Computed values

formula & space group & method & result \\
\hline
Cs2GeO3 & P63 & GGA-PBEsol & heat of formation -1.8 eV atom⁻¹ \\
NiHo₂Ge₆ & Amm2 & r²SCAN & width of the hyperbolic energy window 0.00 eV; C*_ab 2; L* colour parameter 81; CIE a* 0.00; CIELAB yellow-blue coordinate b* 2; lowest of the three principal plasma energies 2.38 eV \\
V₂Ti₃O₁₁ & C2/c & r²SCAN+U & compression modulus 173 GPa \\
AlInS₂ & R3m & HSE06+D3 & calculated E_g (direct) 2.64 eV; calculated E_g^SOC 1.91 eV; density ρ 3.74 g/cm3; E_compound − E_competing phases 190 meV per atom \\
NbNaO₂ & P6₃/mmc & MPB, on r²SCAN+rVV10 with the gap of HSE06 & min. pitch of two adjacent waveguides operating at 633 nm 468 nm \\
Ni₄TlO₈ & I4/m & r²SCAN & magnetization M 0.1 μB per atom \\
YTe₃ & Cmcm & isotropic Eliashberg theory in PBEsol & superconducting T_c within the isotropic approximation to Eliashberg theory 0.0 K \\
Al₂Cr₃V₃ & Ia-3d & r²SCAN & mean linear thermal expansion coefficient at 300 K within the full quasi-harmonic approximation (r2SCAN) 11.2 10⁻⁶/K; absolute ratio of negative- to positive-Grüneisen mode contributions to thermal expansion at 300 K, calculated with r²SCAN 0.00 % \\